## Ca2ZnPN (space group P21/m), at 300 K
r2SCAN results
upper cut-off frequency enclosing 50% of the integrated spectral thermal conductivity κ(ω) for 100 nm grains: 87 1/cm
upper cut-off frequency enclosing 90% of the integrated spectral thermal conductivity κ(ω) for 100 nm grains: 207 1/cm

## Ca3Ga2P4 (space group C2/c), at 300 K
r2SCAN results
upper cut-off frequency enclosing 50% of the integrated spectral thermal conductivity κ(ω) for 100 nm grains: 58 1/cm
upper cut-off frequency enclosing 90% of the integrated spectral thermal conductivity κ(ω) for 100 nm grains: 196 1/cm

## BaNb2O3(PO4)2 (space group R-3c), absolute temperature 300 K
r2SCAN results
upper cut-off frequency enclosing 50% of the integrated spectral thermal conductivity κ(ω) for 100 nm grains: 84 1/cm
upper cut-off frequency enclosing 90% of the integrated spectral thermal conductivity κ(ω) for 100 nm grains: 418 1/cm

## Ni2PdF8 (space group C2/m), absolute temperature 600 K
r2SCAN+U results
upper cut-off frequency enclosing 50% of the integrated spectral thermal conductivity κ(ω) for 100 nm grains: 62 1/cm
upper cut-off frequency enclosing 90% of the integrated spectral thermal conductivity κ(ω) for 100 nm grains: 175 1/cm

## AgRuTeO6 (space group P-31c), absolute temperature 600 K
r2SCAN results
upper cut-off frequency enclosing 50% of the integrated spectral thermal conductivity κ(ω) for 100 nm grains: 65 1/cm
upper cut-off frequency enclosing 90% of the integrated spectral thermal conductivity κ(ω) for 100 nm grains: 284 1/cm

## MnZr(AsO4)2 (space group I-4m2), absolute temperature 600 K
r2SCAN+U results
upper cut-off frequency enclosing 50% of the integrated spectral thermal conductivity κ(ω) for 100 nm grains: 90 1/cm
upper cut-off frequency enclosing 90% of the integrated spectral thermal conductivity κ(ω) for 100 nm grains: 265 1/cm

## CoMn2Ti2S8 (space group C2/m), absolute temperature 600 K
r2SCAN results
upper cut-off frequency enclosing 50% of the integrated spectral thermal conductivity κ(ω) for 100 nm grains: 67 1/cm
upper cut-off frequency enclosing 90% of the integrated spectral thermal conductivity κ(ω) for 100 nm grains: 165 1/cm

## Ho3GaS6 (space group Cmc2_1), absolute temperature 300 K
r2SCAN results
upper cut-off frequency enclosing 50% of the integrated spectral thermal conductivity κ(ω) for 100 nm grains: 45 1/cm
upper cut-off frequency enclosing 90% of the integrated spectral thermal conductivity κ(ω) for 100 nm grains: 116 1/cm

## lithium phosphate monobasic (space group Pna2_1), absolute temperature 300 K
r2SCAN results
upper cut-off frequency enclosing 50% of the integrated spectral thermal conductivity κ(ω) for 100 nm grains: 58 1/cm
upper cut-off frequency enclosing 90% of the integrated spectral thermal conductivity κ(ω) for 100 nm grains: 195 1/cm

## IrP2O7 (space group P-1), absolute temperature 300 K
r2SCAN results
upper cut-off frequency enclosing 50% of the integrated spectral thermal conductivity κ(ω) for 100 nm grains: 76 1/cm
upper cut-off frequency enclosing 90% of the integrated spectral thermal conductivity κ(ω) for 100 nm grains: 193 1/cm

## Ba3Al2P4 (space group Pnma), at 600 K
r2SCAN+rVV10 results
upper cut-off frequency enclosing 50% of the integrated spectral thermal conductivity κ(ω) for 100 nm grains: 38 1/cm
upper cut-off frequency enclosing 90% of the integrated spectral thermal conductivity κ(ω) for 100 nm grains: 194 1/cm

## BaSnOTe (space group Pnma), absolute temperature 600 K
r2SCAN+rVV10 results
upper cut-off frequency enclosing 50% of the integrated spectral thermal conductivity κ(ω) for 100 nm grains: 35 1/cm
upper cut-off frequency enclosing 90% of the integrated spectral thermal conductivity κ(ω) for 100 nm grains: 99 1/cm

## Ca2Ru2O7 (space group Ima2), absolute temperature 300 K
r2SCAN results
upper cut-off frequency enclosing 50% of the integrated spectral thermal conductivity κ(ω) for 100 nm grains: 71 1/cm
upper cut-off frequency enclosing 90% of the integrated spectral thermal conductivity κ(ω) for 100 nm grains: 331 1/cm

## Sr3SbBO3 (space group P6_3/mmc), absolute temperature 600 K
r2SCAN results
upper cut-off frequency enclosing 50% of the integrated spectral thermal conductivity κ(ω) for 100 nm grains: 62 1/cm
upper cut-off frequency enclosing 90% of the integrated spectral thermal conductivity κ(ω) for 100 nm grains: 152 1/cm

## Ba4GaSbO8 (space group Cmmm), at 600 K
r2SCAN results
upper cut-off frequency enclosing 50% of the integrated spectral thermal conductivity κ(ω) for 100 nm grains: 60 1/cm
upper cut-off frequency enclosing 90% of the integrated spectral thermal conductivity κ(ω) for 100 nm grains: 362 1/cm

## EuMoO4F (space group P2_1/c), absolute temperature 300 K
r2SCAN results
upper cut-off frequency enclosing 50% of the integrated spectral thermal conductivity κ(ω) for 100 nm grains: 52 1/cm
upper cut-off frequency enclosing 90% of the integrated spectral thermal conductivity κ(ω) for 100 nm grains: 337 1/cm

## Ba2HfTe2S2 (space group I4/mmm), absolute temperature 600 K
r2SCAN+rVV10 results
upper cut-off frequency enclosing 50% of the integrated spectral thermal conductivity κ(ω) for 100 nm grains: 52 1/cm
upper cut-off frequency enclosing 90% of the integrated spectral thermal conductivity κ(ω) for 100 nm grains: 148 1/cm

## Cd3BeTe4 (space group P-43m), absolute temperature 300 K
r2SCAN+rVV10 results
upper cut-off frequency enclosing 50% of the integrated spectral thermal conductivity κ(ω) for 100 nm grains: 38 1/cm
upper cut-off frequency enclosing 90% of the integrated spectral thermal conductivity κ(ω) for 100 nm grains: 87 1/cm

## Ag6TaNbS8 (space group P-4m2), absolute temperature 300 K
r2SCAN+rVV10 results
upper cut-off frequency enclosing 50% of the integrated spectral thermal conductivity κ(ω) for 100 nm grains: 24 1/cm
upper cut-off frequency enclosing 90% of the integrated spectral thermal conductivity κ(ω) for 100 nm grains: 49 1/cm

## Ga2GeO4F2 (space group Pnma), at 600 K
r2SCAN results
upper cut-off frequency enclosing 50% of the integrated spectral thermal conductivity κ(ω) for 100 nm grains: 78 1/cm
upper cut-off frequency enclosing 90% of the integrated spectral thermal conductivity κ(ω) for 100 nm grains: 230 1/cm

## Cd4SeS3 (space group R3m), at 300 K
r2SCAN+rVV10 results
upper cut-off frequency enclosing 50% of the integrated spectral thermal conductivity κ(ω) for 100 nm grains: 44 1/cm
upper cut-off frequency enclosing 90% of the integrated spectral thermal conductivity κ(ω) for 100 nm grains: 108 1/cm

## Cd5TeS4 (space group R3m), absolute temperature 300 K
r2SCAN+rVV10 results
upper cut-off frequency enclosing 50% of the integrated spectral thermal conductivity κ(ω) for 100 nm grains: 47 1/cm
upper cut-off frequency enclosing 90% of the integrated spectral thermal conductivity κ(ω) for 100 nm grains: 104 1/cm

## MoSi2-type OsAl2, absolute temperature 600 K
r2SCAN results
upper cut-off frequency enclosing 50% of the integrated spectral thermal conductivity κ(ω) for 100 nm grains: 119 1/cm
upper cut-off frequency enclosing 90% of the integrated spectral thermal conductivity κ(ω) for 100 nm grains: 339 1/cm

## WMoSe3S (space group P-6m2), absolute temperature 600 K
r2SCAN+rVV10 results
upper cut-off frequency enclosing 50% of the integrated spectral thermal conductivity κ(ω) for 100 nm grains: 89 1/cm
upper cut-off frequency enclosing 90% of the integrated spectral thermal conductivity κ(ω) for 100 nm grains: 138 1/cm